First-principles data

formula & space group & case & theory & remark & result & observed \\
\hline
S7SeW4 & P3m1, #156 & +1.6% uniaxial deformation along [1-100] & DFT (PBE) & - & calculated band gap 0.71 eV & - \\
AlAs6Ga5 & P31m, #157 & - & DFT (PBEsol) & - & mean electron mass 0.05 m_e & - \\
YAlO3 & R32 & - & DFT-LDA & doubtful: it includes the strain energy of another functional's geometry & energy of formation -3.44 eV/atom & YAlO3 (perovskite, Pnma): formation enthalpy = -1813.4 kJ/mol, or -3.7589 eV/atom (298 K) \\
Pb2TiSnO6 & Pmm2 & +1% uniaxial strain along [100] & DFT (r2SCAN) & - & volume 13.3 Å³/atom & - \\